Computed values

Within GGA-PBEsol, HfTiN2(110) surface [P4/mmm] (10.9 Å thick layer) is found to have a mean nearest-neighbor separation of 2.139 Å, an extent of the slab's atomic coordinates along the surface normal of 8.887 Å and a minimum distance between any two atoms of 2.040 Å.